compound; symmetry; theory; mass density [g/cm^3]; decomposition energy ΔEd (compound minus competing phases) [meV atom⁻¹]; total DOS at the Fermi energy [per eV per atom]
ThV2O6; Cmmm, no. 65; r²SCAN+U; 6.54; 62; 0.12